DFT results

Calculations on the MnFe2Co3 (10-13) surface [No. 164] with r2SCAN yield an electron work function of 4.47 eV.